Computed values

B-doped Nb(110) (one substitutional B in the topmost layer), relaxed B position: off-site
functional: r2SCAN+rVV10 on rescaled rev-vdW-DF2 geometries
remark: the same calculation in rev-vdW-DF2 missed its lab check on pure metals
formation energy of substitutional B at the Nb site relative to BH3(g) − 3/2 H2(g) and Nb(s): -0.54 eV
segregation energy relative to the equivalent site 4.6 Å below the surface (negative if this site is favored): -0.73 eV